Computed values

[r2SCAN meta-GGA] tetragonal BiGaO2 in I-4m2: density = 7.66 g/cm³, cohesive energy = 4.14 eV/atom, states at Fermi level = 0.116 per eV per atom